| Formula | Space group | System | Method | Remark | Result | observed |
|---|---|---|---|---|---|---|
| MgS2O7 | P-1 | - | G0W0 from r2SCAN | - | calculated excess of the least direct gap over the band gap by G0W0, before the exciton 0.00 eV | - |
| tetragonal IrCuAl₂ | P4/mmm | - | r2SCAN+rVV10 | - | formation energy -0.6 eV/atom | - |
| triclinic FeTa₂S₆ | P1 | - | r2SCAN+U+rVV10 | - | largest atomic moment 3.50 μB; magnetisation 0.00 T; lead of parallel spins over the best other order -5 meV per magnetic atom | - |
| tetragonal Er₅Tl₃ | I4/mcm | (114) slab | r2SCAN+rVV10 | - | surface energy 1.3 J/m2 | - |
| triclinic Hg₇In₃₂IrSe₂₄ | P1 | (10-1) slab | r2SCAN+rVV10 | - | surface energy 0.5 J/m2 | - |
| triclinic In₈Cr(PF₆)₇F₆ | P1 | (11-1) slab | r²SCAN | - | surface energy 0.0 J/m2 | - |
| triclinic Al₃₁BC₁₆Se₈S₈ | P1 | - | r2SCANh | - | net magnetic moment 0.0 μB/atom | - |
| B2 IrAl | - | (221) slab | PBEsol | - | surface energy 2.5 J/m2 | - |
| orthorhombic Al₅Sb₃Te₃ | P222₁ | - | r2SCAN+rVV10 | - | density 4.39 g/cm³; energy above competing phases 10 meV/atom; cohesive energy 3.51 eV/atom | - |
| orthorhombic GdAl₄ | Imma | (013) slab | r²SCAN | - | surface energy 1.2 J/m2 | - |
| tetragonal Ag₂HgSiSe₄ | I-42m | - | DD-RSH-CAM with spin-orbit coupling | - | calculated excess of the least direct gap over the band gap by DD-RSH-CAM 0.02 eV | - |
| cubic Tl₆MgCl₈ | Fm-3m | - | a fit to the RPA's screening (on r2SCAN's bands) | - | inverse range of the screening 1.14 Å⁻¹ | - |
| orthorhombic potassium thiocyanate (KSCN) | Pnma | - | r²SCAN | - | depth of the self-trapped hole's level 2.25 eV; hole self-trapping energy 0.82 eV | - |
| orthorhombic TiNb₂C₂ | Fddd | - | r²SCAN | - | net magnetic moment 0.0 μB/atom | - |
| YTaN3 | P21/c | - | HSE06 | - | calculated band gap 2.2 eV | - |
| perovskite scandium chromite | - | - | r2SCANh | - | volume 10 Å³/atom | - |
| rhombohedral K₄Au₇Ge₂ | R-3m | (10-17) slab | r²SCAN | - | work function 3.2 eV | - |
| rhombohedral tristrontium aluminate (Sr₃Al₂O₆) | R3 | - | r²SCAN | - | formation energy -3.2 eV/atom | Sr3Al2O6 (Pa-3): formation enthalpy = -3544.7 kJ/mol (298 K) |
| AgCuHgGeS4 | I-4 | (001) surface | r2SCAN+rVV10 | may be polar | surface energy 1.1 J/m2 | - |
| MoPt3Si4 | Pnma | - | PBEsol | - | net magnetic moment 0.0 μB/atom | - |
| La3Cu2Si3 | Cmcm | - | r²SCAN | - | bulk modulus 74 GPa | - |
| δ′-dititanium nitride | - | (100) slab | r²SCAN | on (100), with the saddle 0.43 eV below the gas | barrier to splitting gaseous NH3 in r2SCAN 0.00 eV | - |
| LaPdIn4 | Cmcm | (100) surface | r²SCAN | - | surface energy 0.8 J/m2 | - |
| tetragonal Fe₄CoAl₅ | P4/mmm | - | r²SCAN | - | shear modulus 98 GPa; Young's modulus 240 GPa | - |